Computed values

compound	symmetry	case	theory	result
TiSeTe	R3m	-	PBE+D3(BJ)	mean density of states in a window of roughly ±0.2 eV centred on EF 0.535 states/eV per atom; mean Fermi speed 1.929 10⁵ m/s
C1 N4 Ta2 V3	P3m1	in the unit cell of Ta2Nb3CN4	PBE	mean density of states in a window of roughly ±0.2 eV centred on EF 0.450 states/eV per atom